{"compound": "NiAl", "space_group": "Pm-3m, no. 221", "system": "self-supporting film (orientation (111), thickness 1.07 nm), 13 atomic planes, Al termination on each side, ordered H adsorption on the top surface at 7.1 atoms nm⁻², [10-1] transport at 300 K, from projections onto atom-centered spheres", "method": "r²SCAN", "fraction of the ballistic conductance carried by layer 6 from the top (Ni) [%]": 13.3, "fraction of the ballistic conductance carried by layer 7 from the top (Al) [%]": 1.2, "fraction of the ballistic conductance carried by layer 8 from the top (Ni) [%]": 15.9, "fraction of the ballistic conductance carried by layer 9 from the top (Al) [%]": 1.3, "fraction of the ballistic conductance carried by layer 10 from the top (Ni) [%]": 16.1, "fraction of the ballistic conductance carried by layer 11 from the top (Al) [%]": 1.6}
{"compound": "TaN", "space_group": "P-6m2", "system": "free-standing 2.16 nm thick (0001) film, 15 atomic layers, both faces Ta-terminated, 300 K, current along [11-20], by projection on atomic spheres", "method": "r²SCAN", "remark": "magnetic here, unlike the bulk, perhaps spuriously; functionals differ widely on its moments; another spin state competes", "fraction of the ballistic conductance carried by layer 7 from the top (Ta) [%]": 1.8, "fraction of the ballistic conductance carried by layer 8 from the top (N) [%]": 0.1}
{"compound": "Al", "space_group": "Fm-3m, no. 225", "system": "suspended 0.75 nm diameter [111]-oriented nanowire, 19 atoms/cell, 300 K, I ∥ wire axis, site-projected within atomic spheres", "method": "r²SCAN", "ballistic conductance projected onto the under-coordinated atoms, normalised to the total [%]": 88.0}
{"compound": "MoP", "space_group": "P-6m2, no. 187", "system": "self-supporting film (orientation (11-20), thickness 1.13 nm), thickness 7 ML, temperature 300 K, current direction [0001], resolved by atomic-sphere weights", "method": "r²SCAN", "remark": "magnetic here, unlike the bulk, perhaps spuriously; functionals differ widely on its moments", "layer-resolved ballistic conductance fraction (layer 1 from the top, mixed Mo–P plane) [%]": 17.3, "layer-resolved ballistic conductance fraction (layer 2 from the top, mixed Mo–P plane) [%]": 12.6, "layer-resolved ballistic conductance fraction (layer 3 from the top, mixed Mo–P plane) [%]": 13.1, "layer-resolved ballistic conductance fraction (layer 4 from the top, mixed Mo–P plane) [%]": 13.9}
{"compound": "Cu", "space_group": "Fm-3m", "system": "free-standing 0.88 nm thick (110) film, 7 atomic layers, 300 K, current along [1-10], by projection on atomic spheres", "method": "r²SCAN", "relative contribution of atomic layer 7 from the top to the ballistic conductance [%]": 14.2}
{"compound": "VSi2", "space_group": "P6222, no. 180", "system": "self-supporting film (orientation (0001), thickness 0.84 nm), thickness 4 ML, temperature 300 K, current direction [11-20], resolved by atomic-sphere weights", "method": "r²SCAN", "remark": "magnetic here, unlike the bulk, perhaps spuriously", "layer-resolved ballistic conductance fraction (layer 1 from the top, mixed V–Si plane) [%]": 27.3, "layer-resolved ballistic conductance fraction (layer 2 from the top, mixed V–Si plane) [%]": 27.6, "layer-resolved ballistic conductance fraction (layer 3 from the top, mixed V–Si plane) [%]": 23.1, "layer-resolved ballistic conductance fraction (layer 4 from the top, mixed V–Si plane) [%]": 22.0}
{"compound": "Mo", "space_group": "Im-3m, no. 229", "system": "self-supporting film (orientation (110), thickness 0.67 nm), 3 atomic layers thick, top surface covered by an ordered nitrogen overlayer at 7.1 atoms nm⁻², T = 300 K, current ∥ [1-1-1], from atomic-sphere projections", "method": "r²SCAN", "ballistic conductance fraction on the N adatoms [%]": 2.1, "relative contribution of atomic layer 1 from the top to the ballistic conductance [%]": 31.8, "relative contribution of atomic layer 2 from the top to the ballistic conductance [%]": 22.8, "relative contribution of atomic layer 3 from the top to the ballistic conductance [%]": 43.3}
{"compound": "Rh", "space_group": "Fm-3m, no. 225", "system": "self-supporting film (orientation (111), thickness 0.66 nm), 3 atomic layers thick, top surface covered by an ordered nitrogen overlayer at 8 atoms nm⁻², T = 300 K, current ∥ [10-1], from atomic-sphere projections", "method": "r²SCAN", "remark": "magnetic here, unlike the bulk, perhaps spuriously; functionals differ widely on its moments; the adsorbed layer is unstable against desorbing as molecules", "ballistic conductance fraction on the N adatoms [%]": 1.7, "relative contribution of atomic layer 1 from the top to the ballistic conductance [%]": 24.7, "relative contribution of atomic layer 2 from the top to the ballistic conductance [%]": 36.7, "relative contribution of atomic layer 3 from the top to the ballistic conductance [%]": 36.9}
{"compound": "PtAl", "space_group": "P213", "system": "free-standing 0.34 nm thick (110) film, 6 atomic layers, both faces Al-terminated and cut 0.65 Å above the next Al/Pt layer, 300 K, current along [001], by projection on atomic spheres", "method": "r²SCAN", "fraction of the ballistic conductance carried by layer 1 from the top (Al) [%]": 5.6, "layer-resolved ballistic conductance fraction (layer 2 from the top, mixed Al–Pt plane) [%]": 23.4, "fraction of the ballistic conductance carried by layer 3 from the top (Pt) [%]": 18.6, "fraction of the ballistic conductance carried by layer 4 from the top (Pt) [%]": 18.5, "layer-resolved ballistic conductance fraction (layer 5 from the top, mixed Al–Pt plane) [%]": 28.5, "fraction of the ballistic conductance carried by layer 6 from the top (Al) [%]": 5.4}
{"compound": "NiSi", "space_group": "Pnma, no. 62", "system": "suspended 1.26 nm diameter [001]-oriented nanowire, periodic Ni29Si29 cell of 58 atoms, current parallel to the wire at 300 K, weighted by atomic-sphere projections", "method": "r²SCAN", "remark": "partly reconstructed from the ideal cut", "ballistic conductance projected onto the under-coordinated atoms, normalised to the total [%]": 61.0}
{"compound": "WSi2", "space_group": "I4/mmm, no. 139", "system": "suspended 1.28 nm diameter [001]-oriented nanowire, periodic W25Si50 cell of 75 atoms, current parallel to the wire at 300 K, weighted by atomic-sphere projections", "method": "r²SCAN", "ballistic conductance projected onto the under-coordinated atoms, normalised to the total [%]": 75.0}
{"compound": "Ag", "space_group": "Fm-3m, no. 225", "system": "self-supporting film (orientation (110), thickness 1.16 nm), thickness 8 ML, temperature 300 K, current direction [1-10], resolved by atomic-sphere weights", "method": "r²SCAN", "relative contribution of atomic layer 1 from the top to the ballistic conductance [%]": 12.2, "relative contribution of atomic layer 2 from the top to the ballistic conductance [%]": 12.4, "relative contribution of atomic layer 3 from the top to the ballistic conductance [%]": 12.6, "relative contribution of atomic layer 4 from the top to the ballistic conductance [%]": 12.8}